Calculated properties

According to DFT (r2SCAN), Ta4RuRh3Ga2Al2 (Imm2) has a density of 12.15 g/cc, a mean nearest-neighbor separation of 2.586 Å, a unit cell dimension a of 4.440 Å, a cell length b of 10.61 Å, a unit cell dimension c of 7.696 Å and a mean bond length at the Rh site for 11-fold coordination of 2.758 Å.

At the DFT (r2SCAN) level, a neutral Ba vacancy (next to 10 Au and 2 Cu) in Ba2Au3Cu (Fmmm) (36-atom cell) shows a density of electronic states g(E) within roughly 0.4 eV on either side of the Fermi level of 0.318 states/eV per atom.

At the hybrid DFT (HSE06) level, AgCd2GaS4 (I-42m) shows a unit cell dimension a of 5.840 Å, a unit cell dimension c of 11.08 Å, a density of 4.662 g/cc, a mean nearest-neighbor separation of 2.391 Å and a min. internuclear distance of 2.291 Å. Experimentally, AgCd2GaS4 (orthorhombic) has a density of 4.726 g/cm³ (X-ray density from lattice parameters).

At the PBEsol+SOC level, GdGa2 intermetallic (P6/mmm) shows a calculated band gap of 0.00 eV.

According to r2SCANh, CuAgHgSiSe2Te2 (Aem2) has a median of the energy distribution of optical transitions of 4.390 eV.

According to DFT-PBEsol, a neutral vacancy on the Ba sublattice (site 1 of 2) in barium molybdenum oxide (BaMoO3) (P63/mmc) (40-atom supercell) has a density of electronic states g(E) within roughly 0.4 eV on either side of the Fermi level of 0.376 states/eV per atom.

At the DFT (r2SCAN) level, a neutral vacancy on the Ge sublattice in zirconium cobalt germanide (Zr4Co7Ge6) (Im-3m) (34-atom supercell) shows a density of electronic states g(E) within roughly 0.4 eV on either side of the Fermi level of 0.584 states/eV per atom.

According to optPBE-vdW, As substituting for Se in Ba2RuO2Se2 (C2/m) (12.5% As) has a total spin moment ms of the cell of 7.001 Bohr magnetons and a max. atomic spin moment ms of 1.389 Bohr magnetons.